| Crystal | Case | Method | Remark | C_Q(⁶⁷Zn) [MHz] |
|---|---|---|---|---|
| low-density a-InGaZnO₄ (ρ = 4.75 g/cm³) | Zn atom (bonded to 4 O at 1.92 to 2.02 Å), defect-free, quenched sample 5 | r²SCAN with semicore states | such values missed their lab check; a learned potential made the glass | 5.6 |